First-principles data

- tetragonal AlZnY₂ (P4/mmm): HSE elastic Debye temperature 353.4 K
- orthorhombic Cu₅As (Cmmm): r²SCAN elastic Debye temperature 327.9 K
- orthorhombic In₄Sb₃Se (Pmm2): GGA-PBEsol elastic Debye temperature 146.8 K
- CrPdFe2Ni2 (Imm2): PET-OMat-S (machine-learned potential) (remark: not the ground state) elastic Debye temperature 437.5 K
- rhombohedral Sn₂AgSb (R3̄m): GGA-PBEsol elastic Debye temperature 173.1 K
- BSiPN4 (R3): PBEsol+D3 elastic Debye temperature 822.5 K
- CsRbGeBr2Cl2 (I4mm): GGA-PBEsol elastic Debye temperature 149.0 K
- Fr2K4I4BrCl (Cm): PET-MAD-S 1.6 (machine-learned potential) elastic Debye temperature 114.6 K
- rhombohedral CdRb₂Cs₂P₂ (R3̄m): GGA-PBEsol elastic Debye temperature 131.6 K
- tetragonal PtSiP₂ (P4̄m2): LDA elastic Debye temperature 317.9 K
- orthorhombic BAl₃P₃As (Pmm2): PET-OMat-S (machine-learned potential) elastic Debye temperature 525.6 K
- orthorhombic Al₂Pt₂CoLa (Cccm): PET-OMat-S (machine-learned potential) elastic Debye temperature 336.1 K
- monoclinic ordered Ga₀.₅Al₀.₅BN₂ (Pm): PET-OMat-S (machine-learned potential) elastic Debye temperature 1022 K
- orthorhombic HfSc₂Te₄ (Cmmm): GGA-PBEsol elastic Debye temperature 245.2 K
- orthorhombic TiW₄C₅ (Amm2): GGA-PBEsol elastic Debye temperature 621.8 K
- orthorhombic ordered BaZn₀.₇₅Cd₀.₂₅Sn (Imm2): MACE-MPA-0 (machine-learned potential) elastic Debye temperature 195.0 K
- orthorhombic ordered YTe₀.₇₅Se₁.₂₅ (Fmm2): PET-MAD-S 1.6 (machine-learned potential) elastic Debye temperature 227.9 K
- YCu2Sn (Fm-3m): HSE elastic Debye temperature 288.1 K
- tetragonal ordered Mg₀.₅Zn₀.₂₅Hg₀.₂₅S (P4̄2m): GGA-PBEsol elastic Debye temperature 263.7 K
- RaSnCl3F3 (P1): GGA-PBEsol elastic Debye temperature 160.4 K
- LaNiAuGa (R3m): GGA-PBEsol elastic Debye temperature 209.0 K
- rhombohedral Ga₂CuSc (R3̄m): GGA-PBEsol elastic Debye temperature 365.4 K
- tetragonal VNbY₂O₈ (I4̄): PET-OMat-S (machine-learned potential) elastic Debye temperature 390.9 K
- orthorhombic Ti₂N₂O (Cmc2₁): HSE elastic Debye temperature 448.9 K
- rhombohedral FeRbO₃ (R3̄m): GGA-PBEsol elastic Debye temperature 388.7 K
- tetragonal ZnCu₂I₄ (I4̄2m): LDA elastic Debye temperature 169.3 K
- tetragonal ordered ZrIn₀.₅Al₀.₅ (P4/mmm): GGA-PBEsol elastic Debye temperature 351.6 K
- rhombohedral Zn₂CdBeTe₄ (R3m): GGA-PBEsol elastic Debye temperature 217.4 K
- monoclinic AlGaSe₃ (Cc): SevenNet-0 (machine-learned potential) elastic Debye temperature 216.3 K
- tetragonal ordered Cs₀.₅K₀.₅MgSb (P4mm): GGA-PBEsol elastic Debye temperature 181.5 K
- tetragonal SnMoTi₂ (P4/mmm): HSE elastic Debye temperature 387.9 K
- NiAs-type ScTe (P63/mmc): r²SCAN elastic Debye temperature 281.9 K